Task: estimate the DFT (r2SCAN) result for Ca2LaZn9 in R-3m.
Answer: 5d-projected electron count per La site in the occupied bands 3.2, barycentre of the filled part of the La 5d band referenced to the Fermi energy -2.20 eV, 4f-projected electron count per La site in the occupied bands 0.2, barycentre of the filled part of the La 4f band referenced to the Fermi energy -1.33 eV, 3d-projected electron count per Zn site in the occupied bands 10 and barycentre of the filled part of the Zn 3d band referenced to the Fermi energy -7.49 eV

Task: estimate the DFT (r2SCAN) result for chromium nitride in I41md.
Answer: average Cr Bader charge 1.38 e and average N Bader charge -1.38 e